Calculated properties

At the LAK on r2SCAN geometries level, an O atom (bonded to 1 In, 1 Ga and 2 Zn at 1.94 to 2.18 Å) in a-InGaZnO (In:Ga:Zn = 1:3:2) (defect-free, quenched sample 2) (remark: such values missed their lab check; a learned potential made the glass) shows a ¹⁷O NMR quadrupolar coupling parameter C_Q of -1.28 MHz.